First-principles data

bixbyite In2O3 (Ia-3), N on O's site next to interstitial H, net spin 0 μB at charge +2 and 1 μB at charge +1, in a metastable form at charge +2 | DD-r2SCAN (remark: one charge is never the lowest (negative U); a lower electronic state was found; one vibration describes it poorly; the host also self-traps holes; from an extrapolated curve; such barriers missed their lab check, and real ones can be far lower) | hole capture barrier from Marcus theory (initial charge state +1): 0.22 eV
tetragonal TaAs (tantalum arsenide) (I4_1md), freestanding [110]-oriented nanowire, 1.62 nm in diameter,, Ta29As29 per period, 58 atoms in total | r²SCAN (remark: partly reconstructed from the ideal cut; a lower structure may have been missed) | average bond length change upon relaxation from the ideal cut: 3.8 % | greatest width of the nanowire between atomic centres: 16.5 angstrom
cubic Au (gold) (Fm-3m), vacancy-mediated K diffusion, Au-site substitutional–vacancy pair, vacancy also on the Au site | r²SCAN | net Bader charge of the K atom in the transition state: 0.70 e | magnetic moment of K at the transition state: 0 μB | saddle-point relaxation volume: 7.9 Å^3 | closest K-Au contact in the saddle-point configuration: 2.97 angstrom
clean β-Ga2O3(010) slab, C atom (bonded to 2 C and O) of intact adsorbed hexafluoroacetylacetone (enol), areal coverage of 0.73 per square nanometer | HSE06 ΔSCF on r2SCAN+rVV10 geometries (remark: not checked against measurements; the surface is metastable, as it has a lower form; at best metastable, as a reacted form is lower; a bond of the surface opens) | BE(C 1s) minus that of C bonded to O and 2 C in H(hfac) gas with non-H neighbors at 1.31, 1.36 and 1.52 Å: -1.37 eV
θ-TaN(0001) capped by a complete NH layer in place of the next N plane, reaction N-Ta(NtBu)(NEt2)2* + H → N-Ta(NtBu)(NEt2)* + HNEt2 (ligand's removal by a hydrogen atom; following N-H* + Ta(NtBu)(NEt2)3 → N-Ta(NtBu)(NEt2)2* + HNEt2; the grafted Ta is bonded to one N of the surface), 0.89 nm² supercell | transition-state theory on r2SCAN+rVV10 (remark: not checked against measurements) | common logarithm of the rate constant in s⁻¹ for the adsorbed reactant to cross the barrier at 100 °C: 0.5 | common logarithm of the rate constant in s⁻¹ for the adsorbed reactant to cross the barrier at 200 °C: 3.2 | common logarithm of the rate constant in s⁻¹ for the adsorbed reactant to cross the barrier at 300 °C: 5.0 | common logarithm of the rate constant in s⁻¹ for the adsorbed reactant to cross the barrier at 400 °C: 6.2
indium zinc oxide (amorphous, 5 In per 1 Zn), O atom (bonded to 4 In; 2.76 Å from the defect) at interstitial H (charge +1; as a hydroxyl; nearest metals Zn at 2.3 Å, Zn at 2.3 Å, In at 2.5 Å, In at 2.6 Å and In at 2.7 Å) | r²SCAN (remark: not checked against measurements; a learned potential made the glass; without the cell's charged background, about 0.2 eV higher per unit of positive charge; with the core hole its sign may differ) | initial-state contribution to the O 1s binding energy shift from the average over O atoms in the defect-free film: -0.12 eV | change in the atom's initial-state O 1s binding energy on introducing the defect: 0.05 eV
Ba:Hf0.25Zr0.75O2 in the antipolar Pbca phase, 6.25 cation% Ba, with compensating V_O on 3.12% of O sites, cell and ions relaxed to zero stress, single Zr23Hf7Ba2O62 SQS cell | LDA (remark: not checked against measurements) | ΔE vs. Pca2_1: -21.9 meV per formula unit
gallium zinc oxide (amorphous, 1 Ga per 2 Zn), Ga atom (bonded to 4 O; 2.63 Å from the defect) at an O vacancy holding two H (charge +2; as one H on metal and a hydroxyl; the missing O was bonded to 1 Ga and 3 Zn; nearest metals Ga at 1.7 Å, Zn at 2.1 Å, Zn at 2.3 Å, Zn at 2.9 Å and Ga at 3.4 Å) | r²SCAN (remark: not checked against measurements; a learned potential made the glass; without the cell's charged background, about 0.2 eV higher per unit of positive charge; with the core hole its sign may differ) | initial-state contribution to the Ga 1s binding energy shift from the average over Ga atoms in the defect-free film: 0.26 eV | change in the atom's initial-state Ga 1s binding energy on introducing the defect: 0.27 eV
non-crystalline In–Ga–Zn oxide with [In]:[Ga]:[Zn] = 4:1:1, Ga atom (bonded to 4 O; 3.31 Å from the defect) at interstitial H (charge +1; as a hydroxyl; nearest metals In at 2.7 Å, Zn at 2.7 Å, Zn at 2.8 Å, In at 2.8 Å and In at 2.9 Å) | HSE06 on r2SCAN geometries (remark: such values missed their lab check; a learned potential made the glass) | nuclear quadrupole coupling constant C_Q of ⁷¹Ga: 11.3 MHz
diffusion of the N self-interstitial along the Σ11 (113)[1-10] symmetric tilt grain boundary in rock-salt TiN | r²SCAN (remark: not checked against measurements) | Em along [1-10]: 0.88 eV | Em along [33-2]: 2.34 eV | excess migration barrier over bulk for the easiest direction: 0.24 eV | migration barrier in the easiest direction minus the bulk's, plus the segregation energy: -5.07 eV
Cd-substituted wurtzite ZnO (8.33% cation-site substitution), (0001) film, biaxial strain ε = 0%, one quasi-random cation arrangement in a Zn44Cd4O48 cell | LDA (remark: not checked against measurements) | ε⊥(0) relative to c at fixed strain: 9.91 | static relative permittivity εr along c at constant strain: 10.62
Si(GeH3)3-GeH3 + H2SO5 reaction in water (Si–Ge bond oxidation, cluster model of SiGe), 3 extra explicit H2O, preassociated etchant at 1 mol/L, concerted oxidation | LC-ωPBE-D3(BJ)/SMD//B3LYP-D4 (remark: this method missed its lab check; the change with temperature is unreliable; ωB97M-V's barriers for Ge and SiGe are far above those from measured etch rates) | log10 k (Eyring, per bond, k in s⁻¹, 80 °C, 1 M preassociated etchant): -12.3 | log10 k (Eyring, per bond, k in s⁻¹, 130 °C, 1 M preassociated etchant): -10.3
H3PO4-assisted aqueous-phase reaction Ge(OH)3-GeH3 + H2O (Ge–Ge cleavage, Ge cluster model), 3 additional explicit water molecules, 1 M etchant, associative mechanism | LC-ωPBE-D3(BJ)/SMD//B3LYP-D4 (remark: this method missed its lab check; ωB97M-V's barriers for Ge and SiGe are far above those from measured etch rates) | free energy of activation ΔG_act (25 °C, max. rise from reactants or any prior minimum): 172.1 kJ/mol | base-10 logarithm of the per-bond Eyring rate in s⁻¹ at 25 °C and an etchant concentration of 1 mol L⁻¹: -17.4
4H-silicon carbide, Ti incorporated on the Si sublattice paired with Mg incorporated on the Si sublattice, 4H polytype, charge -2, on the Si site with 4 C at 1.88 to 1.89 Å, atom: Mg with 4 C at 2.08 to 2.09 Å, part of the defect | r²SCAN | QTAIM atomic charge of Mg in the ground state: 1.56 e
chd adsorbed on Mo(110) precovered with 5.3 Br per nm², 1.12 nm² cell, chd: 1,3-cyclohexadiene | rev-vdW-DF2 (remark: the layer rearranges into a higher form than its reference, and a lower one may exist) | closest C(ads)–Mo(surf) contact: 2.22 angstrom | closest H(ads)–Mo(surf) contact: 1.95 angstrom | longest C-C bond length in the adsorbate: 1.53 angstrom | intra-adsorbate C–H bond length: 1.17 angstrom
wurtzite GaN (P63mc), P on N's site next to a vacancy of N, charge 0, Cs symmetry, local vibrational mode: the highest of 3, mainly a stretch of Ga-P, in a phonon gap | r²SCAN | KE(defect P)/KE(mode): 0.74 | squared amplitude of the normalized mass-weighted eigenvector on a Ga atom 2.21 Å from the defect P: 0.17 | squared amplitude of the normalized mass-weighted eigenvector on a Ga atom 2.26 Å from the defect P: 0.04 | tilt of the defect P atom's oscillation direction away from the c-axis: 52 °
α-quartz germanium dioxide, Al incorporated on the Ge sublattice | HSE06 (remark: not checked against measurements) | classical ΔEb for nonradiative electron capture at charge 0: 1.61 eV
magnesium substituting for nickel at the Σ5 (310)[001] symmetric tilt grain boundary in fluorite NiSi2, 1 solute atom per 0.92 nm² | RPBE (remark: not checked against measurements) | solute segregation energy to the energetically preferred site from a substitutional site in bulk NiSi2 (negative if bound): -2.55 eV
NH3 oxidative addition at the (acac)Cu fragment to form (acac)CuH(NH2) in the gas phase, acac: acetylacetonate | PW6B95-D3(BJ)//ωB97X-D3(BJ) (remark: the same calculation in ωB97M-V missed its lab check on transition metals' reaction enthalpies; a species has a lower, rearranged form; a species is a high-lying triplet, not what would really form) | ΔH_rxn at 298 K: 210.8 kJ/mol
Al (Fm-3m), Mn-N pair (Mn on Al's site and interstitial N), 108-site supercell, 4.33 Å apart, sharing 1 host neighbour, N beside 4 Al | PBEsol on rescaled r2SCAN geometries (remark: not checked against measurements; may not be converged with the k-mesh) | binding energy (positive for attraction): 0.067 eV
F-43m GaP with [Cd_Ga] = 1.5×10²¹ cm⁻³ (6.25% of Ga sites), non-SOC calculation, ordered array of neutral impurities, host at its undoped r2SCAN lattice constants | LAK on r2SCAN geometries (remark: not checked against measurements) | CBM-referenced L-valley energy of the dopant-free host: 0.234 eV | change in L-valley energy upon doping, measured from the conduction band edge: -0.059 eV | Γ-valley energy relative to the conduction band minimum in the undoped host: 0.657 eV | doping shift ΔEΓ − ΔEc of the CB valley at Γ relative to the band edge: -0.026 eV
gaseous GeCl2(OtBu), name: (tert-butoxo)dichlorogermanium | G0W0@ωB97X-D3(BJ)//ωB97X-D3(BJ) (remark: not checked against measurements) | vertical ionization energy from occupied level 1 (counted from the HOMO, degenerate levels as one): 9.2 eV | vertical ionization energy from occupied level 2 (counted from the HOMO, degenerate levels as one): 10.8 eV | vertical ionization energy from occupied level 3 (counted from the HOMO, degenerate levels as one): 11.2 eV | vertical ionization energy from occupied level 4 (counted from the HOMO, degenerate levels as one): 11.6 eV | vertical ionization energy from occupied level 5 (counted from the HOMO, degenerate levels as one): 11.7 eV | vertical ionization energy from occupied level 6 (counted from the HOMO, degenerate levels as one): 11.7 eV
monoclinic HfO2 (P21/c), Al on Hf's site next to Zr on Hf's site, charge 0, spin 1/2, about C1 symmetry, nucleus: Hf with 7 O at 2.04 to 2.29 Å, 2.29 Å from the atom with the most spin | HSE06 (remark: a lower, rearranged state exists) | spin density integrated over the atom's Voronoi cell: -0.011 electrons | p-orbital spin population in the atom's PAW sphere: -0.001 electrons | d-projected spin magnetization within the atom's PAW sphere: -0.010 electrons
hexagonal TiB2 (titanium diboride) (P6/mmm), solute Nb atoms, rich limits from the elemental reference phases or the onset of spontaneous vacancy formation, neglecting secondary compound phases | PBEsol on r2SCAN geometries (remark: the same calculation in r2SCAN missed its lab check; may not be converged with the cell's size; this route is in doubt) | Ti-rich equilibrium activation enthalpy of diffusion via V_Ti, with its most stable site as the zero of energy: 12.82 eV | equilibrium activation energy for diffusion by the Ti vacancy mechanism, relative to its most stable site (B-rich limit): 9.43 eV